DFT results

rev-vdW-DF2 run on reaction SiH3N(CH3)2* → N(CH3)2* + SiH3* on Ni/Si-terminated NiSi(111) precovered with 1.9 acac per nm², 1.54 nm² cell, acac: acetylacetonate (remark: this method missed its lab check on clean surfaces' barriers; an adsorbed state may be short-lived; no saddle, and the path may rise further) finished: energy of the proposed path's top above the adsorbed reactant = 0.56 eV
RPBE//rev-vdW-DF2 run on Co(CO)4_ad → Co(CO)3_ad + CO_ad on Co-precovered CoSi2(111) (Si-term., 5.4 Co_ad/nm²), 1.12 nm² cell (remark: an adsorbed state may be short-lived; it may split as it lands; the program warned about an electronic state; no saddle, as the path falls straight to the products; the top lies below the separated reactants or products) finished: energy of the proposed path's top above the adsorbed reactant = -0.19 eV
RPBE//rev-vdW-DF2 run on the reaction Al(CH3CH(CH2)CH3)3Br* → Al(CH3CH(CH2)CH3)3* + Br* on Al-terminated D023-ZrAl3(110) (remark: no saddle was found on the path; a reactant or product has no intact minimum) finished: energy of the proposed path's top above the adsorbed reactant = 0.07 eV
rev-vdW-DF2 run on elementary step RuOF4* → RuOF3* + F* on C2H5-covered Ru(0001) with 4.9 preadsorbed C2H5 per nm², 1.02 nm² cell (remark: this method missed its lab check on clean surfaces' barriers; the layer has a lower arrangement that the search missed; the layer rearranges into a higher form than its reference, and a lower one may exist; the search may have missed a lower arrangement of the layer; the barrier may be far too high, as the top wasn't joined to the reactant; no saddle, as the path falls straight to the products) finished: energy of the proposed path's top above the adsorbed reactant = 0.35 eV